r2SCAN+rVV10 gives the F adatom on H-terminated Ge(111), each top Ge atom bearing one H (coverage of 0.80 × 10¹⁴ cm⁻²) (remark: a self-trapped state could be lower; the gap nearly closes, so it's sensitive to the cell and method; at best metastable, as a reacted form is lower in r2SCAN+rVV10) a shortest bond from adsorbate F to surface Ge of 1.85 Å.